r²SCAN-L predicts that Sc2GeC (R3m, rhombohedral) has a DOS near EF (about ±0.2 eV) of 0.244 states/eV per atom and an avg. Fermi velocity vF of 6.571 10⁵ m/s.